DFT results

crystal & symmetry & system & functional & remark & result \\
\hline
am-SiO2 with a surface OH concentration of 4.1 per nm² & - & surface O atom (bonded to N of the adsorbate; 0.3 Å above the adsorbate-free surface's top heavy atom) beside reacted NF3 (split into FNO (with O from the slab, with no bond to the surface) and 2 × F (on Si)), coverage 0.69 × 10¹⁴ cm⁻² & r2SCAN on r2SCAN+rVV10 geometries & one small patch, and a learned potential made the glass; the surface is metastable, as it has a lower form; other products may be lower & Bader effective charge of oxygen in the ground state -0.53 e \\
hydroxylated monoclinic HfO2(-111), with 2.3 terminal OH and 2.3 bridging OH per nm² & - & surface O atom (bonded to H and Hf, and to B of the adsorbate; 0.2 Å above the adsorbate-free surface's top heavy atom) beside reacted B2H6 (rearranged), coverage 0.76 per nm² & r2SCAN on r2SCAN+rVV10 geometries & other products may be lower & Bader effective charge of oxygen in the ground state -1.41 e; Bader charge on core-ionised O, counting the hole's positive charge -0.90 e \\
alpha-Al2O3 & R-3c & F on O's site next to interstitial H, charge 0, atom: O with 4 Al at 1.89 to 2.02 Å, 2.6 Å from the defect & r²SCAN & - & ground-state partial charge on oxygen from Bader analysis -1.67 e; Bader charge difference Δq of O (defective minus pristine crystal) 0.00 e \\